With r2SCAN, we obtain for AuPdLaCa (Amm2, orthorhombic) an average Ca Bader charge of 1.38 e, an average La Bader charge of 1.43 e, an average Pd Bader charge of -1.36 e and an average Au Bader charge of -1.46 e.
With r2SCAN, we obtain for Zn₆Au₆Hf (P6/mmm, hexagonal) an average Hf Bader charge of 1.90 e, an average Au Bader charge of -0.74 e and an average Zn Bader charge of 0.42 e.
Calculations on CaSr₂Ba₃ (Cmmm, orthorhombic) with r2SCAN yield an average Ba Bader charge of 0.31 e, an average Sr Bader charge of -0.04 e and an average Ca Bader charge of -0.86 e.
Calculations on Sn₃Mg₅Cs₂ (I4/mmm, tetragonal) with r2SCAN yield an average Cs Bader charge of 0.66 e, an average Mg Bader charge of 1.42 e and an average Sn Bader charge of -2.81 e.